| Compound | Case | Method | Remark | Desorption energy of the etch product [eV] |
|---|---|---|---|---|
| Cl-terminated m-HfO2(-111) (9.2 Cl nm⁻²) | reaction HfBr2* + 2 Cl* → Hf vacancy + HfCl2Br2(g) at a top Hf atom (originally bonded to 4 O and 3 Cl), 1.31 nm² cell | RPBE//r2SCAN+rVV10 | not checked against measurements; includes the strain of a crowded layer; may include a rearrangement of the surface | -0.71 |